compound & symmetry & theory & V/N [Å3/atom] \\
\hline
Ti2Pt2AlP & R3m & DFT (PBE) & 17.4 \\